Relaxed structures from a DFT study of these cases:
- a Si dangling bond (backed by two C and one N) with B in place of the Si near the interface of nitrided SiO2 on 4H-SiC(11-20)
- a Si dangling bond (backed by two C and one N) near the interface of nitrided SiO2 on 4H-SiC(11-20)

They can include metastable forms and reference structures, such as a clean host or a free molecule. Learned potentials proposed many of the starting structures, and made any amorphous part.

A periodic cell (BC68H3N12O60Si106), relaxed in r2SCAN:
250
Lattice="10.6618 0 0 0 10.0772 0 0.2082 1.0451 27.3764" pbc="T T T"
Si 2.634 0.176 0.601
C 2.722 2.137 0.566
Si 0.947 2.887 0.638
Si 8.014 0.407 0.729
Si 9.949 5.392 0.677
Si 6.195 7.822 0.712
C 6.301 9.695 0.704
Si 6.265 2.86 0.785
Si 4.585 5.293 0.781
Si 0.934 7.848 0.772
N 7.85 2.157 0.911
N 0.874 4.65 0.853
N 6.209 4.612 0.9
N 4.621 7.045 0.91
N 10.008 7.142 0.899
N 1.004 9.611 0.853
C 0.039 2.134 2.135
C 8.932 4.674 2.122
C 3.616 9.666 2.132
Si 0.073 0.245 2.173
Si 5.373 0.27 2.203
C 5.345 2.153 2.248
Si 3.58 2.751 2.206
Si 8.909 2.784 2.178
C 3.58 4.648 2.223
Si 1.817 5.279 2.204
Si 7.162 5.291 2.199
C 1.871 7.16 2.223
C 7.202 7.178 2.154
Si 3.643 7.76 2.211
Si 8.977 7.805 2.182
C 8.96 9.707 2.16
Si 2.717 0.225 3.715
Si 8.067 0.255 3.738
C 2.692 2.125 3.731
Si 0.916 2.759 3.725
C 0.932 4.652 3.75
Si 9.819 5.29 3.726
Si 6.296 7.805 3.736
C 0.936 9.694 3.744
C 6.284 9.698 3.732
C 8.062 2.158 3.754
Si 6.269 2.774 3.767
C 6.282 4.668 3.761
Si 4.492 5.281 3.765
C 4.514 7.182 3.77
C 9.827 7.191 3.752
Si 0.954 7.801 3.757
Si 0.058 0.246 5.287
Si 5.392 0.246 5.277
C 0.048 2.14 5.279
C 5.379 2.141 5.294
Si 3.597 2.758 5.28
Si 8.936 2.768 5.293
C 3.601 4.648 5.293
C 8.936 4.658 5.274
Si 1.824 5.28 5.287
Si 7.161 5.29 5.292
C 1.838 7.178 5.292
C 7.172 7.184 5.28
Si 3.617 7.804 5.295
Si 8.947 7.807 5.288
C 3.611 9.693 5.27
C 8.942 9.696 5.282
C 2.714 2.14 6.827
C 8.046 2.144 6.834
Si 0.938 2.764 6.82
Si 6.268 2.767 6.83
C 0.939 4.653 6.825
C 6.271 4.656 6.829
Si 4.494 5.284 6.829
Si 9.827 5.287 6.817
C 4.5 7.18 6.834
C 9.833 7.181 6.825
Si 0.948 7.804 6.826
Si 6.277 7.806 6.818
C 0.944 9.693 6.832
C 6.274 9.694 6.819
Si 2.72 10.323 6.82
Si 8.052 10.326 6.824
C 5.379 2.143 8.363
C 10.713 2.14 8.363
Si 3.603 2.766 8.371
Si 8.936 2.764 8.373
C 3.604 4.655 8.365
C 8.937 4.653 8.357
Si 1.829 5.286 8.36
Si 7.161 5.287 8.362
C 1.836 7.181 8.36
C 7.168 7.181 8.352
Si 3.612 7.806 8.37
Si 8.944 7.804 8.36
C 3.607 9.695 8.366
C 8.941 9.694 8.366
Si 5.385 10.325 8.357
Si 10.718 10.324 8.376
C 2.715 2.142 9.922
C 8.038 2.137 9.918
Si 0.935 2.762 9.904
Si 6.261 2.767 9.901
C 0.939 4.652 9.895
C 6.271 4.656 9.898
Si 4.497 5.287 9.9
Si 9.823 5.283 9.893
C 4.506 7.185 9.91
C 9.837 7.179 9.893
Si 0.954 7.804 9.898
Si 6.283 7.805 9.89
C 0.945 9.693 9.928
C 6.274 9.693 9.889
Si 2.722 10.323 9.917
Si 8.052 10.319 9.91
C 5.391 2.15 11.443
C 10.706 2.139 11.438
C 8.924 4.644 11.431
C 3.618 4.664 11.437
Si 1.835 5.281 11.425
Si 7.149 5.288 11.435
C 1.846 7.19 11.426
C 7.175 7.184 11.419
Si 8.962 7.803 11.432
Si 5.398 10.326 11.426
Si 3.592 2.771 11.47
Si 8.926 2.753 11.455
Si 3.628 7.809 11.457
C 3.605 9.706 11.468
C 8.937 9.698 11.456
Si 10.714 10.318 11.48
Si 9.847 5.268 12.942
Si 0.872 2.748 13.014
Si 6.269 2.777 13.006
C 0.938 4.639 12.961
C 6.259 4.656 13.008
Si 4.482 5.294 12.998
C 4.552 7.178 13.022
C 9.884 7.159 12.961
Si 0.986 7.799 12.99
Si 6.325 7.788 12.987
C 6.297 9.699 12.964
Si 2.689 10.345 13.02
Si 8.078 10.307 13.039
C 2.647 2.151 13.06
C 8.066 2.16 13.118
C 0.926 9.702 13.095
B 9.122 2.866 14.111
N 5.219 2.144 14.266
N 10.402 2.085 14.275
N 3.495 4.63 14.312
N 2.007 7.107 14.253
N 7.33 7.089 14.27
Si 7.262 5.313 14.447
Si 1.884 5.367 14.406
Si 8.932 7.772 14.447
N 8.987 9.547 14.371
Si 5.339 10.458 14.378
Si 3.64 2.879 14.479
C 9.002 4.49 14.487
Si 3.585 7.824 14.488
C 3.641 9.69 14.489
Si 10.524 10.385 14.557
H 3.135 10.042 15.399
O 6.338 10.113 15.589
O 0.931 5.087 15.714
O 9.614 6.972 15.72
O 6.492 4.899 15.81
Si 9.973 5.353 15.877
O 4.184 7.328 15.914
O 3.134 2.527 16.005
O 0.414 9.987 16.068
O 4.171 4.679 17.122
Si 5.756 5.042 17.223
Si 6.4 10.016 17.169
Si 3.342 3.325 17.42
O 9.546 4.94 17.388
Si 4.651 7.593 17.436
O 5.149 9.117 17.645
O 7.784 9.335 17.579
Si 0.531 9.994 17.705
O 6.432 1.417 17.772
O 5.857 6.561 17.753
O 1.916 3.589 18.105
O 0.407 1.454 18.155
O 1.956 9.419 18.22
O 6.414 4 18.262
O 4.231 2.496 18.503
O 3.443 7.332 18.477
O 10.085 9.152 18.555
Si 5.838 2.562 18.716
Si 0.967 2.668 19.04
Si 9.87 4.993 18.971
Si 8.532 9.274 19.003
O 0.413 6.045 19.277
Si 2.735 8.512 19.324
O 10.346 3.537 19.491
O 7.886 8.011 19.775
O 8.605 5.476 19.875
O 8.269 10.576 19.944
O 3.908 9.34 20.064
O 6.307 2.318 20.227
O 1.851 2.148 20.285
O 1.764 7.909 20.473
Si 0.646 6.777 20.709
Si 8.421 6.845 20.746
Si 7.207 1.19 20.963
O 9.886 7.384 21.212
O 6.144 10.129 21.444
Si 4.556 9.771 21.476
Si 2.368 1.83 21.766
O 3.759 1.031 21.882
O 1.027 5.7 21.866
O 7.452 6.607 22.01
O 8.054 1.948 22.123
O 1.179 0.978 22.478
O 4.306 8.563 22.523
O 2.66 3.168 22.633
O 9.678 4.113 22.637
O 7 4.207 22.937
Si 8.326 3.269 23.034
Si 0.179 5.156 23.142
Si 6.84 5.787 23.282
O 5.307 6.299 23.558
Si 4.942 7.877 23.837
O 10.182 6.372 23.954
O 6.394 8.532 24.052
Si 1.024 10.849 24.075
Si 2.315 3.4 24.196
O 1.204 4.554 24.23
O 10.137 10.716 24.442
O 1.916 9.595 24.526
O 8.589 2.786 24.566
O 7.699 5.981 24.653
O 1.643 2.069 24.825
O 8.886 8.26 25.045
O 7.56 10.524 25.016
O 3.598 3.755 25.094
Si 9.104 6.661 25.102
O 4.011 8.225 25.13
Si 8.896 1.333 25.195
Si 7.431 8.934 25.196
Si 2.856 9.176 25.771
Si 4.042 4 26.623
O 9.544 6.128 26.57
O 6.904 8.402 26.622
O 3.397 10.495 26.618
O 9.169 1.322 26.782
O 5.594 3.481 26.833
H 0.412 3.621 26.78
O 4.111 5.629 26.848
O 1.891 8.373 26.796
H 5.97 11.088 27.19

A periodic cell (BC68H3N12O60Si106, charge -2), relaxed in r2SCAN:
250
Lattice="10.6618 0 0 0 10.0772 0 0.2082 1.0451 27.3764" pbc="T T T"
Si 2.639 0.172 0.608
C 2.725 2.133 0.564
Si 0.949 2.883 0.643
Si 8.017 0.403 0.736
Si 9.953 5.388 0.687
Si 6.2 7.817 0.72
C 6.305 9.69 0.704
Si 6.267 2.855 0.789
N 0.88 4.647 0.848
Si 4.59 5.288 0.785
Si 0.938 7.843 0.778
N 1.008 9.607 0.847
N 7.854 2.154 0.903
N 6.214 4.608 0.895
N 4.624 7.041 0.904
N 10.011 7.139 0.894
C 0.042 2.13 2.129
C 8.936 4.67 2.119
C 3.621 9.661 2.128
Si 0.079 0.24 2.178
Si 5.379 0.265 2.21
C 5.349 2.148 2.245
Si 3.585 2.747 2.213
Si 8.912 2.779 2.182
C 3.585 4.644 2.22
Si 1.82 5.274 2.21
Si 7.166 5.285 2.205
C 1.877 7.155 2.218
C 7.208 7.173 2.151
Si 3.648 7.754 2.217
Si 8.983 7.801 2.188
C 8.965 9.703 2.156
Si 2.721 0.221 3.723
Si 8.072 0.251 3.746
C 2.695 2.12 3.727
C 8.066 2.154 3.747
Si 0.92 2.754 3.731
C 0.937 4.647 3.745
Si 9.823 5.285 3.734
C 9.832 7.187 3.747
Si 6.301 7.801 3.744
C 0.941 9.689 3.738
C 6.288 9.694 3.73
Si 6.273 2.769 3.773
C 6.287 4.663 3.757
Si 4.497 5.276 3.772
C 4.519 7.178 3.766
Si 0.96 7.796 3.763
Si 0.063 0.243 5.294
Si 5.397 0.242 5.287
C 0.052 2.136 5.269
C 5.384 2.138 5.289
Si 3.602 2.753 5.289
Si 8.94 2.764 5.301
C 3.606 4.643 5.289
C 8.941 4.654 5.267
Si 1.828 5.275 5.295
Si 7.166 5.285 5.301
C 1.844 7.173 5.284
C 7.178 7.18 5.275
Si 3.623 7.799 5.302
Si 8.953 7.803 5.296
C 3.617 9.688 5.264
C 8.947 9.692 5.278
C 2.719 2.136 6.82
C 8.052 2.142 6.825
Si 0.939 2.76 6.827
Si 6.277 2.763 6.841
C 0.943 4.648 6.817
C 6.277 4.653 6.824
Si 4.499 5.279 6.839
Si 9.831 5.279 6.826
C 4.508 7.176 6.827
C 9.838 7.177 6.818
Si 0.952 7.799 6.832
Si 6.284 7.802 6.828
C 0.949 9.688 6.824
C 6.28 9.69 6.814
Si 2.724 10.32 6.829
Si 8.058 10.327 6.836
C 10.717 2.136 8.348
C 8.941 4.649 8.346
C 1.845 7.171 8.347
C 7.174 7.178 8.348
C 5.387 2.14 8.359
Si 3.614 2.761 8.381
Si 8.934 2.757 8.399
C 3.608 4.65 8.358
Si 1.831 5.278 8.367
Si 7.17 5.282 8.376
Si 3.617 7.801 8.377
Si 8.951 7.806 8.37
C 3.614 9.691 8.359
C 8.945 9.692 8.362
Si 5.393 10.327 8.367
Si 10.721 10.321 8.385
C 2.72 2.139 9.908
C 8.06 2.15 9.927
Si 0.935 2.75 9.909
Si 6.292 2.76 9.917
C 0.939 4.646 9.888
C 6.268 4.652 9.892
Si 4.501 5.278 9.907
Si 9.816 5.282 9.901
C 4.512 7.181 9.904
C 9.846 7.177 9.88
Si 0.958 7.797 9.895
Si 6.29 7.808 9.9
C 0.95 9.675 9.913
C 6.281 9.693 9.884
Si 2.72 10.321 9.92
Si 8.064 10.346 9.927
C 5.386 2.148 11.437
C 10.726 2.097 11.391
C 3.621 4.66 11.431
C 8.905 4.674 11.397
Si 1.837 5.278 11.432
Si 7.156 5.288 11.431
C 1.853 7.185 11.409
C 7.174 7.186 11.416
Si 8.973 7.791 11.444
Si 5.398 10.329 11.427
Si 3.582 2.763 11.479
Si 3.626 7.807 11.456
C 3.606 9.703 11.46
C 8.939 9.685 11.452
Si 10.716 10.311 11.479
Si 8.994 2.802 11.611
C 9.89 7.132 12.945
C 2.614 2.161 13.036
Si 0.734 2.77 13.009
Si 6.288 2.762 13.004
C 0.965 4.658 12.951
C 6.265 4.653 13.005
Si 9.832 5.144 12.959
Si 4.487 5.284 13
C 4.55 7.171 13.018
Si 0.971 7.786 12.977
Si 6.324 7.788 12.987
C 6.29 9.688 12.958
Si 8.073 10.324 13.038
Si 2.671 10.362 13.01
C 8.028 2.125 13.095
C 0.929 9.68 13.087
B 9.261 2.961 13.864
N 2.005 7.114 14.249
N 10.463 2.016 14.308
N 5.203 2.147 14.262
N 3.497 4.629 14.318
N 7.324 7.102 14.273
Si 3.612 2.87 14.439
Si 7.276 5.32 14.449
Si 1.878 5.37 14.388
Si 8.946 7.771 14.416
N 8.985 9.544 14.366
Si 5.332 10.467 14.357
C 8.977 4.548 14.526
Si 3.574 7.83 14.469
C 3.637 9.693 14.477
Si 10.527 10.38 14.556
H 3.127 10.046 15.383
O 6.316 10.115 15.59
O 0.923 5.111 15.711
O 9.627 7.021 15.727
O 6.426 4.917 15.787
Si 9.956 5.391 15.846
O 4.168 7.342 15.916
O 3.123 2.524 15.991
O 0.411 9.911 16.088
O 4.137 4.69 17.151
Si 5.727 5.046 17.202
Si 6.392 10.011 17.157
Si 3.323 3.319 17.39
O 9.562 4.992 17.394
Si 4.641 7.595 17.426
O 7.774 9.33 17.587
O 5.149 9.113 17.667
Si 0.515 9.971 17.698
O 6.434 1.4 17.798
O 5.835 6.557 17.768
O 1.901 3.57 18.1
O 0.374 1.43 18.17
O 6.393 4.003 18.247
O 1.942 9.434 18.263
O 4.215 2.489 18.487
O 3.438 7.339 18.487
O 10.081 9.137 18.59
Si 5.82 2.566 18.695
Si 0.946 2.656 19.021
Si 9.883 5.006 18.957
Si 8.524 9.277 19.001
O 0.434 6.043 19.304
Si 2.735 8.516 19.33
O 10.341 3.543 19.49
O 7.883 8.024 19.804
O 8.626 5.484 19.89
O 8.259 10.582 19.947
O 3.909 9.346 20.075
O 6.288 2.334 20.22
O 1.829 2.149 20.286
O 1.783 7.909 20.503
Si 0.659 6.782 20.723
Si 8.435 6.851 20.749
Si 7.195 1.209 20.945
O 9.899 7.387 21.233
Si 4.553 9.785 21.477
O 6.137 10.153 21.46
Si 2.353 1.834 21.757
O 3.744 1.038 21.892
O 1.041 5.71 21.892
O 7.468 6.612 22.021
O 8.047 1.964 22.112
O 1.17 0.98 22.482
O 4.31 8.577 22.53
O 2.645 3.171 22.635
O 9.68 4.118 22.645
O 7 4.214 22.945
Si 8.326 3.273 23.028
Si 0.182 5.16 23.152
Si 6.847 5.795 23.285
O 5.31 6.306 23.555
Si 4.945 7.884 23.837
O 10.182 6.372 23.966
O 6.398 8.532 24.054
Si 1.025 10.847 24.076
Si 2.313 3.398 24.201
O 1.2 4.55 24.243
O 10.138 10.714 24.445
O 1.919 9.594 24.524
O 8.59 2.784 24.559
O 7.697 5.986 24.661
O 1.643 2.066 24.828
O 8.888 8.262 25.046
O 7.561 10.525 25.008
O 3.6 3.752 25.093
Si 9.104 6.662 25.114
O 4.012 8.225 25.129
Si 8.896 1.333 25.196
Si 7.432 8.936 25.201
Si 2.857 9.176 25.775
Si 4.044 3.996 26.629
O 9.545 6.127 26.574
O 6.905 8.403 26.622
O 3.4 10.496 26.612
O 9.167 1.319 26.779
O 5.598 3.479 26.828
H 0.421 3.621 26.777
O 4.116 5.626 26.844
O 1.889 8.372 26.791
H 5.972 11.083 27.192

A periodic cell (BC68H3N12O60Si106), relaxed in HSE06:
250
Lattice="10.6618 0 0 0 10.0772 0 0.2082 1.0451 27.3764" pbc="T T T"
Si 2.633 0.17 0.618
C 2.722 2.132 0.586
Si 8.012 0.406 0.743
Si 0.949 2.883 0.658
Si 9.951 5.389 0.689
Si 6.199 7.817 0.729
C 6.301 9.691 0.721
Si 6.261 2.854 0.806
Si 4.59 5.285 0.802
Si 0.939 7.844 0.788
N 7.845 2.152 0.933
N 0.873 4.644 0.87
N 6.209 4.604 0.92
N 4.629 7.036 0.929
N 10.015 7.136 0.917
N 1.006 9.605 0.872
C 0.038 2.128 2.148
C 8.933 4.669 2.132
C 3.619 9.659 2.144
Si 0.075 0.239 2.187
Si 5.375 0.263 2.217
Si 3.579 2.744 2.22
Si 8.908 2.778 2.192
C 3.58 4.641 2.238
Si 1.816 5.273 2.218
Si 7.164 5.284 2.214
C 1.878 7.154 2.234
C 7.208 7.171 2.167
Si 3.649 7.752 2.225
Si 8.983 7.798 2.194
C 8.963 9.701 2.169
C 5.343 2.146 2.265
Si 2.718 0.218 3.723
Si 8.069 0.249 3.745
C 2.69 2.118 3.741
Si 0.915 2.752 3.734
Si 9.821 5.284 3.732
Si 6.3 7.798 3.743
C 6.286 9.691 3.742
C 8.061 2.151 3.764
Si 6.27 2.767 3.777
C 0.933 4.645 3.759
C 6.284 4.661 3.771
Si 4.494 5.275 3.774
C 4.519 7.175 3.78
C 9.832 7.184 3.761
Si 0.958 7.794 3.765
C 0.938 9.687 3.753
Si 0.059 0.241 5.293
Si 5.393 0.24 5.283
C 0.047 2.134 5.285
C 5.379 2.135 5.3
Si 3.598 2.751 5.285
Si 8.937 2.763 5.299
C 3.603 4.641 5.299
C 8.938 4.652 5.278
Si 1.827 5.274 5.292
Si 7.164 5.284 5.298
C 1.843 7.171 5.296
C 7.177 7.178 5.285
Si 3.62 7.797 5.3
Si 8.95 7.801 5.294
C 3.613 9.687 5.275
C 8.944 9.69 5.287
C 2.714 2.134 6.829
C 8.046 2.138 6.836
Si 0.939 2.758 6.822
Si 6.268 2.762 6.831
C 0.941 4.647 6.826
C 6.273 4.651 6.831
Si 4.497 5.278 6.831
Si 9.83 5.281 6.817
C 4.505 7.174 6.835
C 9.837 7.175 6.826
Si 0.951 7.798 6.827
Si 6.28 7.8 6.819
C 0.946 9.687 6.834
C 6.276 9.688 6.82
Si 2.721 10.318 6.822
Si 8.053 10.321 6.826
C 7.172 7.175 8.349
C 5.379 2.137 8.361
C 10.713 2.135 8.36
Si 3.604 2.76 8.37
Si 8.937 2.759 8.371
C 3.606 4.649 8.363
C 8.938 4.648 8.354
Si 1.831 5.28 8.357
Si 7.165 5.282 8.36
C 1.841 7.175 8.356
Si 3.615 7.8 8.368
Si 8.947 7.799 8.357
C 3.609 9.69 8.364
C 8.943 9.688 8.364
Si 5.386 10.32 8.355
Si 10.719 10.319 8.375
C 2.715 2.137 9.917
C 8.037 2.131 9.913
Si 0.936 2.757 9.898
Si 6.262 2.762 9.895
C 0.94 4.647 9.888
C 6.272 4.65 9.892
Si 4.5 5.282 9.893
Si 9.826 5.278 9.887
C 4.511 7.179 9.904
C 9.842 7.173 9.886
Si 0.957 7.799 9.89
Si 6.286 7.8 9.883
C 0.947 9.688 9.923
C 6.276 9.687 9.883
Si 2.724 10.318 9.911
Si 8.054 10.314 9.904
C 5.391 2.144 11.433
C 10.705 2.133 11.427
Si 8.926 2.747 11.447
C 8.924 4.638 11.421
C 3.62 4.658 11.426
Si 1.838 5.276 11.414
Si 7.151 5.283 11.426
C 1.851 7.185 11.413
C 7.18 7.179 11.406
Si 3.632 7.803 11.448
Si 8.965 7.798 11.421
C 8.94 9.693 11.446
Si 5.4 10.321 11.417
Si 3.592 2.765 11.463
C 3.608 9.7 11.459
Si 10.716 10.313 11.473
C 0.938 4.633 12.945
Si 9.849 5.263 12.927
C 9.891 7.153 12.943
C 2.645 2.147 13.048
Si 0.87 2.742 12.999
Si 6.269 2.772 12.991
C 6.26 4.651 12.996
Si 4.483 5.289 12.983
C 4.557 7.172 13.009
Si 0.991 7.795 12.973
Si 6.33 7.783 12.971
C 6.302 9.694 12.953
Si 2.692 10.341 13.006
Si 8.082 10.304 13.026
C 8.067 2.156 13.107
C 0.928 9.698 13.086
B 9.125 2.863 14.091
N 5.216 2.14 14.245
N 2.013 7.102 14.229
N 7.338 7.083 14.245
N 10.399 2.08 14.254
N 3.493 4.625 14.291
Si 7.268 5.311 14.43
Si 1.886 5.365 14.383
Si 8.937 7.766 14.422
N 8.992 9.541 14.353
Si 5.34 10.457 14.362
Si 3.641 2.876 14.463
C 9.006 4.484 14.47
Si 3.587 7.821 14.469
C 3.643 9.687 14.471
Si 10.523 10.384 14.544
H 3.138 10.038 15.38
O 6.331 10.121 15.581
O 0.931 5.092 15.689
O 9.615 6.968 15.694
O 6.5 4.912 15.796
Si 9.977 5.355 15.856
O 4.174 7.332 15.9
O 3.144 2.533 15.991
O 0.408 10.003 16.062
O 4.175 4.68 17.098
Si 5.756 5.048 17.203
Si 6.384 10.02 17.16
Si 3.346 3.331 17.404
O 9.558 4.959 17.371
Si 4.639 7.595 17.42
O 5.133 9.119 17.624
O 7.76 9.341 17.586
O 5.844 6.565 17.736
Si 0.527 10.003 17.699
O 6.416 1.419 17.763
O 1.924 3.591 18.095
O 0.429 1.459 18.156
O 6.414 4.006 18.239
O 1.938 9.409 18.224
O 4.232 2.511 18.491
O 3.434 7.333 18.46
O 10.067 9.178 18.539
Si 5.837 2.574 18.701
Si 0.972 2.681 19.035
Si 9.871 5.004 18.954
Si 8.52 9.291 19.001
O 0.417 6.042 19.28
Si 2.728 8.503 19.319
O 10.341 3.544 19.462
O 7.894 8.026 19.78
O 8.608 5.492 19.852
O 8.258 10.589 19.943
O 3.905 9.321 20.06
O 6.308 2.336 20.21
O 1.835 2.185 20.301
O 1.766 7.895 20.471
Si 0.646 6.77 20.712
Si 8.424 6.85 20.736
Si 7.198 1.209 20.955
O 9.889 7.378 21.21
O 6.13 10.152 21.43
Si 4.55 9.776 21.465
Si 2.363 1.844 21.77
O 3.743 1.032 21.854
O 1.019 5.698 21.873
O 7.457 6.606 21.998
O 8.039 1.968 22.116
O 1.18 0.994 22.489
O 4.314 8.582 22.526
O 2.683 3.167 22.649
O 9.67 4.12 22.658
O 6.995 4.221 22.944
Si 8.314 3.277 23.039
Si 0.177 5.159 23.153
Si 6.843 5.802 23.279
O 5.312 6.319 23.552
Si 4.94 7.892 23.84
O 10.193 6.373 23.974
O 6.391 8.539 24.07
Si 1.021 10.862 24.083
Si 2.323 3.403 24.205
O 1.209 4.551 24.226
O 1.901 9.606 24.543
O 10.135 10.737 24.452
O 8.567 2.782 24.565
O 7.706 5.995 24.646
O 1.646 2.077 24.83
O 7.56 10.521 25.031
O 3.594 3.76 25.116
Si 9.108 6.665 25.113
O 3.999 8.239 25.124
O 8.884 8.262 25.059
Si 8.887 1.339 25.203
Si 7.43 8.934 25.212
Si 2.847 9.183 25.779
Si 4.042 3.999 26.645
O 9.545 6.136 26.581
O 6.906 8.406 26.638
O 3.389 10.495 26.631
O 9.157 1.336 26.789
H 0.418 3.62 26.798
O 1.89 8.378 26.807
O 5.591 3.477 26.855
O 4.114 5.623 26.872
H 5.971 11.082 27.207
